Computed values

α-cristobalite SiO2(101) with 4.9 F per nm², ligand transfer F* + Sn(CH3)4 → CH3* + SnF(CH3)3, which hands CH3 to a top Si atom (originally bonded to 3 O and 1 F), 1.63 nm² cell | r2SCAN+rVV10 (remark: not checked against measurements) | reactant adsorption energy before reaction (negative means binding) -0.42 eV | reaction energy from the separated reactants to the separated products 0.24 eV | ΔE$_{rxn}$ (separated reactants → adsorbed products, before desorption) -0.34 eV | energy change on desorption of the gaseous product 0.58 eV
Ge(100)-(2×1), with one H on each dimer atom, etch step (*Ge)2GeI2 + HI(g) → (*Ge)GeI3 + *GeH (HI breaking the Ge-Ge back bond; once the site has reacted with 1 HI), 1.28 nm² cell | HSE06-D3(BJ)//r2SCAN+rVV10 (remark: not checked against measurements) | E$_{ads}$ of the reactant (negative if bound) -0.37 eV | reaction energy ΔE$_r$ (product relative to isolated reactants) -0.46 eV